otherwise H-passivated Si(001)-2×1 surface, reaction SiH4(g) → SiH3* + H* (dissociative adsorption) at neighbouring atoms of two dimers in one row (bare Si and bare Si), 2.36 nm² cell by r2SCAN+rVV10 => length of the newly formed Si-Si bond in the product 2.34 Å, H-Si bond length of the newly formed bond in the product 1.49 Å